Task: estimate the r²SCAN+rVV10 with HSE06 band edges result for hydrogen in an interstitial position in dirubidium disulfide [P-62m] (in the growth that favours it most).
Answer: formation energy ΔE_f with the Fermi level at the center of the bandgap 0.94 eV

Task: estimate the r²SCAN with HSE06 band edges result for oxygen-site carbon in baddeleyite-type tantalum oxide nitride (in the growth that favours it most) (remark: further charges may be stable).
Answer: formation energy ΔE_f with the Fermi level at the center of the bandgap 3.23 eV

Q: What does r²SCAN with HSE06 band edges give for hydrogen in an interstitial position in Ga2ZnSiAs4 [I-42m] (in the growth that favours it most)?
A: The formation energy ΔE_f with the Fermi level at the center of the bandgap is 1.84 eV.

Q: What does r²SCAN with HSE06 band edges give for an oxygen monovacancy in Dy4Ba3O9 [R32] (site 9d at 0.56 0 0, in the growth that favours it most) (remark: further charges may be stable; The perfect crystal gains by a distortion that a defect or a carrier set off in another calculation, so it is probably unstable at 0 K, and these numbers are for the undistorted form)?
A: The formation energy ΔE_f with the Fermi level at the center of the bandgap is -1.09 eV.